Simulation summary

| Formula | Symmetry | Theory | Result |
|---|---|---|---|
| Mo3Mn8Ru | P3m1 | r2SCAN | largest spin moment within a sphere 2.86 μB |
| Y2MgIr3Ga4 | P-4m2 | r2SCAN | mean Bader charge (Y) 1.80 e; mean Bader charge (Mg) 1.56 e; mean Bader charge (Ir) -1.76 e; mean Bader charge (Ga) 0.03 e |
| Ag7Au2 | P-62m | r2SCAN | nearest neighbours (Ag–Au) 2.78 Å; nearest neighbours (Ag–Ag) 2.83 Å |
| WP4O12 | C2/c | r2SCAN+U | nearest neighbours (P–O) 1.45 Å; nearest neighbours (W–O) 1.97 Å |
| Ca2PtGa7 | P-4m2 | r2SCAN | mean Bader charge (Ca) 1.41 e; mean Bader charge (Pt) -1.29 e; mean Bader charge (Ga) -0.22 e |
| TiPdAg | P4/nmm | r2SCAN | mean Bader basin volume (Ti) 12.2 Å³; mean Bader basin volume (Pd) 19.3 Å³; mean Bader basin volume (Ag) 17.2 Å³ |
| Gd2AuGe | Amm2 | r2SCAN | sizes of spin moments (with spin-orbit coupling, Gd) 7.10 μB; net spin moment (with spin-orbit coupling) 14.61 μB per formula unit |
| Cs2K2HgAs2 | R-3m | r2SCAN+rVV10 | energy above hull 12 meV/atom; cohesive energy 2.02 eV/atom; density 3.92 g/cm³; formation energy with spin-orbit coupling -0.565 eV/atom |
| La4Au | I4/m | r2SCAN | elastic constant (C16) 4.3 GPa |
| ordered Cs0.25Rb0.25Na0.5Br | P2/m | r2SCAN+rVV10 | hole mass (at 2° from [101]) 1.4 m_e; hole mass (along b) 4.4 m_e; hole mass (at 5° from [10−1]) 7.9 m_e |
| Ca6PdZn5 | Cmmm | r2SCAN | elastic constant (C44) 26.3 GPa; elastic constant (C55) 26.5 GPa; elastic constant (C66) 14.8 GPa |
| Cr2GeVS6 | R3 | r2SCAN shifted to the HSE06 gap | calculated onset above band gap 0.10 eV; onset of direct absorption at 10 per μm 1.34 eV; direct absorption at 589 nm 25 per μm; efficiency of an ideal solar cell 0.5 μm thick by direct absorption 28.9 % |
| RhZr6Br15 | Im-3m | r2SCAN+rVV10 | nearest neighbours (Rh–Zr) 2.57 Å; nearest neighbours (Zr–Br) 2.69 Å |
| AuZr4N3 | P63/mmc | r2SCAN | states at the Fermi level per eV per atom of its element (Au 5d) 0.11; states at the Fermi level per eV per atom of its element (Zr 4d) 0.56; states at the Fermi level per eV per atom of its element (N 2p) 0.10 |
| BaRhAs2 | Cmcm | r2SCAN | nearest neighbours (Rh–As) 2.47 Å; nearest neighbours (Ba–As) 3.40 Å |
| PdGaO2 | R-3m | r2SCAN | daylight through a 10 nm film 64 %; width of hyperbolic range 0.87 eV; mean interband ε2 from 800 to 2500 nm 3.4 |